Computed values

We ran r²SCAN on interstitial B at the metastable form of the coincidence interface of Al-terminated θ-CuAl2(001) with N-terminated WC-type TaN(0001) (one solute atom per 1.08 nm², matched at 3:15 surface cells, rotated by 15°, TaN strained by 0.1% and -3.7%) (remark: not checked against measurements; an idealized interface, with no sites tried inside the TaN; the clean interface may be only metastable; a lower structure may exist) and found that its segregation energy at the most stable site, relative to an interstitial site in bulk CuAl$_{2}$ (negative = favourable) is -0.43 eV.

We ran GGA-PBEsol on interstitial O at the coincidence interface of Al-terminated θ-CuAl2(001) with TiN(001) (areal solute density 1/0.72 nm⁻², commensurate 1:4 surface cells, θ = 0°, ε(TiN) = 0.3%, 0.3%) (remark: not checked against measurements; an idealized interface, with no sites tried inside the TiN) and found that its segregation energy at the most stable site, relative to an interstitial site in bulk CuAl$_{2}$ (negative = favourable) is -0.35 eV.

We ran RPBE on interstitial O at the (211) twin boundary in θ-CuAl2 (Γ = 1/0.74 atoms/nm²) (remark: not checked against measurements) and found that its segregation energy at the most stable site, relative to an interstitial site in bulk CuAl$_{2}$ (negative = favourable) is -0.39 eV.

We ran GGA-PBEsol on interstitial O at the coincidence interface of Al-terminated θ-CuAl2(001) with O-terminated α-quartz SiO2(0001) (areal solute density 1/1.08 nm⁻², commensurate 3:5 surface cells, θ = 15°, ε(SiO$_{2}$) = 3.5%, -0.4%) (remark: not checked against measurements; an idealized interface, with no sites tried inside the SiO2; the partner has distorted) and found that its segregation energy at the most stable site, relative to an interstitial site in bulk CuAl$_{2}$ (negative = favourable) is -1.01 eV.

When interstitial H at the coincidence interface of Al-terminated θ-CuAl2(001) with Ti(0001) (most favorable interstitial site, one solute per 1.08 nm² of interface, 3:15 coincidence of surface cells, twist angle 15°, in-plane strains of 0.1% and -3.6% in Ti) is calculated with r²SCAN (remark: not checked against measurements; an idealized interface, with no sites tried inside the Ti; the partner has distorted; the host has moments that may be an artifact; the interface was relaxed in a higher electronic state), the E$_{seg}$ relative to a bulk CuAl$_{2}$ interstitial site (negative = bound) is -1.17 eV.

When interstitial B at the coincidence interface of Al-terminated θ-CuAl2(001) with two sheets of graphene (most stable interstitial site, one solute atom per 1.08 nm², matched at 3:20 surface cells, rotated by 15°, graphene strained by 3.5% and -0.4%) is calculated with r2SCAN+rVV10 (remark: not checked against measurements; an idealized interface, with no sites tried inside the graphene), the E$_{seg}$ relative to a bulk CuAl$_{2}$ interstitial site (negative = bound) is -0.05 eV.